First-principles data

We ran r²SCAN+U on Ca2LaMoO6 in P-1 and found that its m*_DOS (electrons) is 5.2 m_0, its effective density of states at the conduction band edge at room temperature is 3e+20 cm^-3, its energy separation to the next conduction band of the same spin is 0.04 eV, its hole effective mass mh* is 7.5 m_0, its m*_DOS,h is 9.9 m_0 and its valence-band effective DOS at room temperature is 7.9e+20 cm^-3.
When K1 O8 Pd1 S2 in C2/m, no. 12 is calculated with r2SCAN, the m*_DOS (electrons) is 4.6 m_0, the effective density of states at the conduction band edge at room temperature is 2.5e+20 cm^-3, the energy separation to the next conduction band of the same spin is 0.47 eV, the hole effective mass mh* is 8.2 m_0, the m*_DOS,h is 8.3 m_0 and the valence-band effective DOS at room temperature is 6e+20 cm^-3.
We ran r2SCAN on delafossite LuAgO2 in R-3m, no. 166 and found that its m*_DOS (electrons) is 0.59 m_0, its effective density of states at the conduction band edge at room temperature is 1.1e+19 cm^-3, its spacing of the two lowest CBs is 3.86 eV, its hole effective mass mh* is 1.0 m_0, its m*_DOS,h is 4.4 m_0 and its valence-band effective DOS at room temperature is 2.3e+20 cm^-3.
When cubic perovskite PbHfO3 is calculated with r2SCAN, the m*_DOS (electrons) is 0.63 m_0, the effective density of states at the conduction band edge at room temperature is 1.3e+19 cm^-3, the spacing of the two lowest CBs is 1.84 eV, the hole effective mass mh* is 1.4 m_0, the m*_DOS,h is 4.5 m_0 and the valence-band effective DOS at room temperature is 2.4e+20 cm^-3.
When I12 La6 Na1 Os1 in R-3, no. 148 is calculated with r²SCAN+rVV10, the m*_DOS (electrons) is 15 m_0, the effective density of states at the conduction band edge at room temperature is 1.5e+21 cm^-3, the energy separation to the next conduction band of the same spin is 0.00 eV, the m*_DOS,h is 11 m_0, the valence-band effective DOS at room temperature is 9.8e+20 cm^-3 and the separation of the two highest valence bands in the VBM spin channel is 0.00 eV.
We ran r2SCAN on O4 Sn3 Sr1 in P-62c, no. 190 and found that its m*_DOS (electrons) is 1.2 m_0, its effective density of states at the conduction band edge at room temperature is 3.2e+19 cm^-3, its spacing of the two lowest CBs is 0.08 eV, its hole effective mass mh* is 1.3 m_0, its m*_DOS,h is 2.4 m_0 and its valence-band effective DOS at room temperature is 9.6e+19 cm^-3.
We ran r2SCAN on Ba2 Ge1 O4 in P21/c, no. 14 and found that its m*_DOS (electrons) is 0.41 m_0, its effective density of states at the conduction band edge at room temperature is 6.7e+18 cm^-3, its spacing of the two lowest CBs is 0.57 eV, its hole effective mass mh* is 4.7 m_0, its m*_DOS,h is 5.4 m_0 and its valence-band effective DOS at room temperature is 3.1e+20 cm^-3.
We ran r²SCAN+rVV10 on LaPS4 in I41/acd and found that its m*_DOS (electrons) is 6.3 m_0, its effective density of states at the conduction band edge at room temperature is 4e+20 cm^-3, its spacing of the two lowest CBs is 0.00 eV, its hole effective mass mh* is 3.5 m_0, its m*_DOS,h is 6.3 m_0 and its valence-band effective DOS at room temperature is 4e+20 cm^-3.
We ran r²SCAN+rVV10 on C13H16N2O6S in P1, no. 1 and found that its m*_DOS (electrons) is 7.5 m_0, its effective density of states at the conduction band edge at room temperature is 5.2e+20 cm^-3, its spacing of the two lowest CBs is 0.11 eV, its hole effective mass mh* is 39 m_0, its m*_DOS,h is 14 m_0 and its valence-band effective DOS at room temperature is 1.3e+21 cm^-3.
When Ag2 As1 S4 Tl1 in I222, no. 23 is calculated with r2SCAN, the m*_DOS (electrons) is 2.7 m_0, the effective density of states at the conduction band edge at room temperature is 1.1e+20 cm^-3, the spacing of the two lowest CBs is 1.32 eV, the hole effective mass mh* is 0.50 m_0, the m*_DOS,h is 0.49 m_0 and the valence-band effective DOS at room temperature is 8.7e+18 cm^-3.
We ran r2SCAN on orthorhombic Ag8SnSe6 and found that its m*_DOS (electrons) is 0.089 m_0, its effective density of states at the conduction band edge at room temperature is 6.6e+17 cm^-3, its spacing of the two lowest CBs is 0.85 eV, its hole effective mass mh* is 2.0 m_0, its m*_DOS,h is 3.5 m_0 and its valence-band effective DOS at room temperature is 1.7e+20 cm^-3.
When H1 S1 Tl1 in Cmcm, no. 63 is calculated with r2SCAN, the m*_DOS (electrons) is 0.37 m_0, the effective density of states at the conduction band edge at room temperature is 5.5e+18 cm^-3, the spacing of the two lowest CBs is 0.61 eV, the hole effective mass mh* is 0.35 m_0, the m*_DOS,h is 0.39 m_0 and the valence-band effective DOS at room temperature is 6.2e+18 cm^-3.